## TaZr3C2 (C2/m, No. 12)
r²SCAN results
remark: doubtful: the cells may differ in a second way, such as a distortion that only some of them made, so their differences needn't come from the stated change
ΔE vs. P-3m1 order: -13.59 meV atom⁻¹

## FeMn (P6mm, No. 183)
LDA results
remark: doubtful: it includes the strain energy of another functional's geometry
ΔE vs. P-3m1 order: 515.7 meV atom⁻¹

## Sn4CuAuPd2 (P312, No. 149)
LDA results
remark: doubtful: it includes the strain energy of another functional's geometry
ΔE vs. P-3m1 order: 13.31 meV atom⁻¹

## Ru2SiGe (P3m1, No. 156)
optPBE-vdW results
ΔE vs. P-3m1 order: 8.658 meV atom⁻¹

## ScLiTe2 (Pnnm, No. 58)
r2SCAN+D3(BJ) results
ΔE vs. P-3m1 order: 37.40 meV atom⁻¹

## ZrTaCSn (P63mc, No. 186)
GGA-PBEsol results
remark: doubtful
ΔE vs. P-3m1 order: -5.310 meV atom⁻¹

## Pt3SnTe8 (C2/m, No. 12)
r²SCAN results
remark: doubtful: it includes the strain energy of another functional's geometry
ΔE vs. P-3m1 order: 10.11 meV atom⁻¹

## ZrSi3S8 (P2/m, No. 10)
SevenNet-0+D3(BJ) (machine-learned potential) results
ΔE vs. P-3m1 order: 1.130 meV atom⁻¹